First-principles data

Q: What does r2SCAN give for Ni5Ga2Sb (space group I4/mmm)?
A: The lattice constant a is 3.741 Å and the unit cell dimension c is 14.04 Å.

Q: What does r2SCAN give for Si_Al in WCrFeAl (space group F-43m, no. 216) (1-in-8 replacement) (remark: doubtful: the cells may be in different spin or electronic states, so their differences needn't come from the stated change)?
A: The lattice constant a is 5.886 Å, the average nearest-neighbor distance at the 8-coordinate dopant site is 2.510 Å and the per-atom volume change ΔV/V_0 is -0.243 %.

Q: What does r2SCAN give for Cd4STe3 (space group R3m, no. 160)?
A: The lattice constant a is 4.518 Å and the unit cell dimension c is 44.30 Å.

Task: estimate the r2SCAN result for Mo_Nb (6-fold site) in Nb3B2 (space group P4/mbm, no. 127) (1-in-18 replacement).
Answer: lattice constant a 6.195 Å, unit cell dimension c 3.285 Å, average nearest-neighbor distance at the 6-coordinate dopant site 2.452 Å and per-atom volume change ΔV/V_0 -0.616 %